Simulation summary

Ru(C6H6)(chd)/HCHO thermal ALD process for Ru on Ru(0001), doses: 10 Pa for 2 s then 100 Pa for 10 s, with 5 s purges, chd: 1,3-cyclohexadiene / a mean-field microkinetic model on rev-vdW-DF2 (worse than guessing on published processes) (remark: this model missed its lab check; the model has no sink for the precursor's carbon, so any that stays limits growth; no growth of Ru, with solid C favoured; that may be false, as this functional puts deposition too far uphill; a gap in growth may be false, as a full layer can jam in the model) / net Ru growth per cycle (200 °C): 0.00 atoms/nm² / net Ru growth per cycle (300 °C): 0.00 atoms/nm² / net Ru growth per cycle (400 °C): 0.00 atoms/nm²